First-principles data

Within DFT-LDA, zinc-blende InP (biaxially strained by -0.75% in the (001) plane) is found to have a computed E_g of 0.4 eV. When unstrained InP (sphalerite, F-43m) is measured, the band gap is 1.35 eV (at Γ).
antifluorite Li2S (space group Fm-3m) (+2.4% biaxial strain in the (111) plane) was studied in DFT (PBEsol), where its Poisson's ratio from the Hill-averaged bulk and shear moduli equals 0.164, its longitudinal acoustic velocity (polycrystalline average) equals 6.932 km s⁻¹, its isotropic aggregate V_S equals 4.397 km s⁻¹ and its Θ_D (elastic) equals 575.6 K.